First-principles data

When Se substituting for Te (next to 1 Sn, 1 Ti and 1 Zr) in Zr2TiSnTe8 in P2/m (1 in 16) is calculated with r2SCAN+SOC, the D(E) averaged from about 0.4 eV below to about 0.4 eV above EF is 0.359 states/eV per atom.
We ran PET-OMat-S (machine-learned potential) on monoclinic PtSn2 in P2_1/c and found that its E_form is -0.4 eV atom⁻¹.
When Cu2CdSnSeTe3 in Cm is calculated with r2SCAN meta-GGA, the E_form is -0.3 eV atom⁻¹.
When tetragonal PdPt3Au2Zn2 in I4mm is calculated with PET-OMat-S (machine-learned potential), the E_form is -0.3 eV atom⁻¹.
When the (110) surface of orthorhombic WSnS3Se in Imm2 (10.2 Å thick) is calculated with r2SCAN meta-GGA, the work function φ is 5.6 eV.
When the (10-10) surface of hexagonal Co5Al in P-62m (14.9 Å thick) is calculated with DFT (PBEsol), the D(E) averaged from about 0.2 eV below to about 0.2 eV above EF is 1.183 states/eV per atom, the spin polarization P close to the Fermi level is -60.54 % and the maximum atom-resolved spin moment is 1.649 μB.
We ran DFT-LDA on the (001) surface of AgInSn3 in C2/m (17.4 Å film) and found that its work function φ is 4.3 eV.
When a (010)-oriented film of KLi2Sb (thickness ≈ 14 Å, indices referred to the ordered cell, Na substituted for the outermost Li) is calculated with r2SCAN meta-GGA, the IP is 2.0 eV.
When neutral Cu on the Hf site in orthorhombic InCuHfSe3 in Cmcm (36-atom cell, chemical potentials of the pure elements) is calculated with r2SCAN+rVV10, the ΔEf is 4.8 eV.
When substitutional As on the S site (site 1 of 2) in rhombohedral Cd7S4Se3 in R3 (substitution level 1/8) is calculated with HSE03 (remark: doubtful: the moment doesn't fit the electron count, so bands are partly filled on this k-mesh), the calculated energy of the lowest unoccupied state relative to the highest occupied state is 0.000 eV, the total spin magnetic moment of the cell is 0.817 μB and the maximum atom-resolved spin moment is 0.160 μB.
We ran HSE06+D3(BJ) on P substituting for S (site 1 of 3) in PtTa2S6 in C2/m (1 in 18) and found that its D(E) averaged from about 0.4 eV below to about 0.4 eV above EF is 0.090 states/eV per atom.
When Cl substituting for S in Ag2In2SSe3 in C2 (1 in 4) is calculated with r2SCAN meta-GGA, the unit-cell edge length a is 13.31 Å, the b lattice parameter is 6.147 Å, the c-axis length is 6.087 Å, the average nearest-neighbor distance at the 4-coordinate dopant site is 2.869 Å and the relative change in volume per atom is 2.296 %.